Calculated properties

Formula; Space group; Case; Method; Remark; Result
Mg2C3; Pnnm; -; the Bethe-Salpeter equation (on r2SCAN's bands); -; "binding energy of the lowest singlet exciton by the Bethe-Salpeter equation 0.638 eV; height of the lowest singlet exciton above the lowest triplet 220.8 meV; best-polarised oscillator strength of the first bright exciton 13.4 per nm³; total oscillator strength of the first bright exciton 4.48 per nm³; separation of the lowest singlet from the first that isn't dark 11 meV; height of the first bright exciton above the lowest singlet 280 meV"
calcium silver iodide CaAgI3; R-3; (0001) face; r2SCAN meta-GGA; -; surface energy 0.03 J/m2
strontium tungsten oxide Sr3WO6; Cmce; -; r2SCAN+U; -; magnetic moment 0.00 μB/atom
Hf2N3Nb3O9Ti; P2_1; -; HSE06 hybrid DFT; -; volume 11.4 Å³/atom
BaO3Si; P6_3/mmc; -; r2SCAN meta-GGA; -; magnetic moment 0.00 μB/atom
Au-Cd compound Au2Cd3; Cmcm; -; r2SCAN meta-GGA; -; magnetic moment 0.00 μB/atom
cesium potassium bromide CsK8Br; I4/mmm; -; phonons alone in r2SCAN, at 300 K; relaxed again to a volume 8% larger than its try's; mean free path of electrons at 300 K in r2SCAN 32.4 nm
scandium cobalt antimonide ScCoSb; F-43m; -; r2SCAN meta-GGA; -; computed band gap 0.00 eV